DFT results

Q: What does HSE06 hybrid DFT give for orthorhombic CaHfO3 (space group Pnma)?
A: The formation energy is -3.5 eV per atom.
Experiment gives it a formation enthalpy of -425.1 kcal/mol (298 K).

Task: estimate the r2SCAN meta-GGA result for Ti2NbPd (space group Fm-3m).
Answer: formation energy -0.2 eV per atom

Q: What does rev-vdW-DF2 give for C2Cl4F2 (space group P21/c)?
A: The formation energy is -0.7 eV per atom.

Q: What does r2SCAN meta-GGA give for NiZn3 (space group I4/mmm)?
A: The formation energy is -0.2 eV per atom.

Task: estimate the r2SCAN meta-GGA result for Hf5NbC6 (space group C2/m).
Answer: formation energy -1.0 eV per atom

Q: What does r2SCAN meta-GGA give for cryolite-type Na3ScCl6?
A: The formation energy is -2.2 eV per atom.

Task: estimate the HSE06 hybrid DFT result for Lu2V2O7 (space group C2/m).
Answer: formation energy -3.1 eV per atom

Task: estimate the r2SCAN meta-GGA result for Ta3SiC (space group Cmcm).
Answer: formation energy -0.7 eV per atom